- clean (110) facet of W, reaction Hf(NMe2)4 → C8H23HfN4* + H* (by C-H scission; Hf(NMe2)4 = tetrakis(dimethylamido)hafnium) at a full inhibitor layer of methanethiol (bound by MeSH → CH3S* + ½ H2; 8.1 per nm²), 1.48 nm² cell: optB88-vdW//r2SCAN+rVV10 (remark: not checked against measurements) transition-state energy (relative to the separated reactants) 2.84 eV, activation barrier (from the adsorbed state) 3.78 eV, shift of the transition-state energy by the inhibitor (inhibited less uninhibited surface, each at its best site) 5.77 eV
- amorphous SiO2 with 4.1 OH per nm², reaction O-[C2H6ClSi]* + MoO2Cl2 → O-MoOCl2(O[C2H6ClSi])* at a full inhibitor layer of dichlorodimethylsilane (bound by SiMe2Cl2 + H* → SiC2H6Cl* + HCl; 2.8 per nm²), 1.45 nm² cell: HSE06-D3(BJ)//r2SCAN+rVV10 (remark: not checked against measurements; one patch of a glass that a learned potential made; the slab has a lower form) transition-state energy (relative to the separated reactants) 1.18 eV, activation barrier (from the adsorbed state) 1.74 eV, reaction energy (from the separated reactants to the adsorbed products) -0.41 eV
- clean (111) facet of Cu, reaction HfCp(NMe2)3 → Hf(C5H5)(NMe2)2* + NMe2* (HfCp(NMe2)3 = (cyclopentadienyl)tris(dimethylamido)hafnium) at a full inhibitor layer of acetylacetone (enol) (bound by Hacac → C5H7O2* + ½ H2; 2.7 per nm²), less one molecule per cell,, 1.48 nm² cell: rev-vdW-DF2//r2SCAN+rVV10 (remark: not checked against measurements; an unconfirmed saddle; the inhibitors move aside, over an unknown barrier) transition-state energy (relative to the separated reactants) 0.52 eV, activation barrier (from the adsorbed state) 1.45 eV, shift of the transition-state energy by the inhibitor (inhibited less uninhibited surface, each at its best site) 0.72 eV
- amorphous Si3N4 with 4.3 NH2 and 4.3 NH per 100 Å² of surface, reaction [C2H3O2]* + HfCl4 → Cl* + [C2H3O2]HfCl3 at a full inhibitor layer of acetic acid (bound by AcOH + NH2* → C2H3O2* + NH3; 4.3 per nm²), 1.16 nm² cell: ωB97M-V//r2SCAN+rVV10 (remark: not checked against measurements; its edge-sharing tetrahedra may be unusually reactive; one patch of a glass that a learned potential made; the slab has a lower form) transition-state energy (relative to the separated reactants) 0.88 eV, activation barrier (from the adsorbed state) 2.83 eV, reaction energy (from the separated reactants to the adsorbed products) -0.65 eV, reaction energy (from the separated reactants to the separated products) 0.21 eV
- clean (110) facet of Mo, reaction Hf(NMe2)4 → C8H23HfN4* + H* (by C-H scission; Hf(NMe2)4 = tetrakis(dimethylamido)hafnium) at a full inhibitor layer of butylphosphonic acid (bound by BuPO3H2 → PC4H10O3* + ½ H2; 5.9 per nm²), 1.54 nm² cell: rev-vdW-DF2//r2SCAN+rVV10 (remark: not checked against measurements; a surface atom is drawn up, over an unknown barrier; from a constrained structure, not a true saddle; its electronic state is in doubt; the inhibitors move aside, over an unknown barrier) transition-state energy (relative to the separated reactants) 9.78 eV, activation barrier (from the adsorbed state) 10.26 eV, shift of the transition-state energy by the inhibitor (inhibited less uninhibited surface, each at its best site) 12.61 eV
- Al2O3 (amorphous, bare surface), reaction HfCl4 → HfCl3* + Cl* at a full inhibitor layer of (dimethylamino)trimethylsilane (bound by SiMe3(NMe2) → SiC4H12N* + CH3*; 0.9 per nm²), 1.11 nm² cell: HSE06-D3(BJ)//r2SCAN+rVV10 (remark: not checked against measurements; an unconfirmed saddle; one patch of a glass that a learned potential made) transition-state energy (relative to the separated reactants) -1.83 eV, activation barrier (from the adsorbed state) 0.85 eV, shift of the transition-state energy by the inhibitor (inhibited less uninhibited surface, each at its best site) 0.96 eV
- clean (0001) facet of Ru, reaction Hf(NMe2)4 → Hf(NMe2)3* + NMe2* (Hf(NMe2)4 = tetrakis(dimethylamido)hafnium) at a full inhibitor layer of hexafluoroacetylacetone (enol) (bound by Hhfac → C5HO2F6* + ½ H2; 2.5 per nm²), 1.57 nm² cell: rev-vdW-DF2//r2SCAN+rVV10 (remark: not checked against measurements; an unconfirmed saddle; the inhibitors move aside, over an unknown barrier) transition-state energy (relative to the separated reactants) 1.47 eV, activation barrier (from the adsorbed state) 2.19 eV, shift of the transition-state energy by the inhibitor (inhibited less uninhibited surface, each at its best site) 4.03 eV
- amorphous-like RuO2 layer on Ru(0001) with 3.8 surface OH per nm² (modelling Ru's native oxide), reaction O-H* + Ru(tmm)(CO)3 → O-Ru(CO)3(tmm·H)* (Ru(tmm)(CO)3 = tricarbonyl(trimethylenemethane)ruthenium) at a full inhibitor layer of bis(dimethylamino)dimethylsilane (bound by SiMe2(NMe2)2 + H* → SiC4H12N* + C2H7N; 1.9 per nm²), 1.57 nm² cell: optB88-vdW//r2SCAN+rVV10 (remark: not checked against measurements; from a constrained structure, not a true saddle; its electronic state is in doubt; one patch of a glass that a learned potential made; the true top may be higher) transition-state energy (relative to the separated reactants) 0.95 eV, activation barrier (from the adsorbed state) 1.68 eV, shift of the transition-state energy by the inhibitor (inhibited less uninhibited surface, each at its best site) 1.13 eV
- amorphous Ta2O5 surface bearing 4.7 OH groups per nm², reaction [C2H3O2]H* + HfCl4 → [C2H3O2]HfCl3* + HCl at a full inhibitor layer of acetic acid (bound by AcOH + OH* → C2H3O2* + H2O; 3.9 per nm²), 1.27 nm² cell: rev-vdW-DF2//r2SCAN+rVV10 (remark: not checked against measurements; an unconfirmed saddle; one patch of a glass that a learned potential made; the slab has a lower form) transition-state energy (relative to the separated reactants) -0.26 eV, activation barrier (from the adsorbed state) 1.27 eV
- amorphous HfO2 surface bearing 6.7 OH groups per nm², reaction O-[C4H12NSi]* + HfCp(NMe2)3 → O-Hf(C5H5)(NMe2)2* + [C4H12NSi]NMe2 (HfCp(NMe2)3 = (cyclopentadienyl)tris(dimethylamido)hafnium) at a full inhibitor layer of bis(dimethylamino)dimethylsilane (bound by SiMe2(NMe2)2 + H* → SiC4H12N* + C2H7N; 1.7 per nm²), 1.19 nm² cell: ωB97M-V//r2SCAN+rVV10 (remark: not checked against measurements; a higher saddle may lie on the way; an unconfirmed saddle; one patch of a glass that a learned potential made; other bonds change too) transition-state energy (relative to the separated reactants) 0.97 eV, activation barrier (from the adsorbed state) 1.90 eV
- amorphous TiO2 surface bearing 4.1 OH groups per nm², reaction [C5H7O2]* + MoO2Cl2 → Cl* + [C5H7O2]MoO2Cl* at a full inhibitor layer of acetylacetone (enol) (bound by Hacac + OH* → C5H7O2* + H2O; 2.0 per nm²), less one molecule per cell,, 1.46 nm² cell: r2SCAN+rVV10 (remark: not checked against measurements; one patch of a glass that a learned potential made) transition-state energy (relative to the separated reactants) 0.07 eV, activation barrier (from the adsorbed state) 1.19 eV, reaction energy (from the separated reactants to the adsorbed products) -0.86 eV
- (11-20)-oriented α-AlF3, ligand transfer F* + TiCl4 → Cl* + TiFCl3, which hands Cl to a top Al atom (originally bonded to 5 F), 1.39 nm² cell: RPBE//r2SCAN+rVV10 (remark: r2SCAN+rVV10 missed its lab check on barriers; a higher saddle may lie on the way; a lower path may exist) transition-state energy (relative to the separated reactants) 0.52 eV, reverse barrier (from the adsorbed products) 0.36 eV, overall barrier (largest rise from any state to a later one, desorption included) 0.75 eV
- model native oxide of Cu: Cu2O(100), bridging OH coverage 5.6 per nm², reaction Ru(EtCp)2 → C14H17Ru* + H* (by C-H scission, and then H2O leaves to the gas; Ru(EtCp)2 = bis(ethylcyclopentadienyl)ruthenium) at a full inhibitor layer of acetic acid (bound by AcOH + OH* → C2H3O2* + H2O; 5.6 per nm²), less one molecule per cell,, 1.43 nm² cell: HSE06-D3(BJ)//r2SCAN+rVV10 (remark: not checked against measurements) transition-state energy (relative to the separated reactants) 1.40 eV, activation barrier (from the adsorbed state) 2.19 eV, shift of the transition-state energy by the inhibitor (inhibited less uninhibited surface, each at its best site) 0.95 eV, reaction energy (from the separated reactants to the adsorbed products) 0.55 eV, reaction energy (from the separated reactants to the separated products) 1.49 eV
- clean C54-TiSi2(001), reaction MoCl5 → MoCl4* + Cl* at a full inhibitor layer of trimethoxy(propyl)silane (bound by Si(nPr)(OMe)3 → SiC5H13O2* + CH3O*; 1.3 per nm²), 1.57 nm² cell: r2SCAN+rVV10 (remark: not checked against measurements; an unconfirmed saddle; other bonds change too; the inhibitors move aside, over an unknown barrier; the slab has a lower form) transition-state energy (relative to the separated reactants) -5.30 eV, activation barrier (from the adsorbed state) 0.01 eV, shift of the transition-state energy by the inhibitor (inhibited less uninhibited surface, each at its best site) 1.96 eV
- bare TiN(100) surface, reaction [C4H12NSi]* + Hf(NMe2)4 → NMe2* + [C4H12NSi]Hf(NMe2)3* (Hf(NMe2)4 = tetrakis(dimethylamido)hafnium) at a full inhibitor layer of bis(dimethylamino)dimethylsilane (bound by SiMe2(NMe2)2 → SiC4H12N* + C2H6N*; 1.1 per nm²), less one molecule per cell,, 1.78 nm² cell: r2SCAN+rVV10 (remark: not checked against measurements; from a constrained structure, not a true saddle; its electronic state is in doubt) transition-state energy (relative to the separated reactants) 2.02 eV, activation barrier (from the adsorbed state) 5.09 eV